MnNbSb2 [P-3m1] / PET-OMat-S (machine-learned potential) / VRH shear modulus G 50.49 GPa / E_Hill 127.0 GPa / elastic stiffness c11 119.5 GPa / elastic stiffness c12 57.22 GPa / elastic stiffness c13 74.41 GPa / elastic stiffness c33 144.1 GPa
GaB2N2P [P3m1] / MACE-MPA-0 (machine-learned potential) / VRH shear modulus G 78.60 GPa / E_Hill 206.3 GPa / elastic stiffness c11 272.8 GPa / elastic stiffness c12 170.9 GPa / elastic stiffness c13 99.74 GPa / elastic stiffness c33 360.5 GPa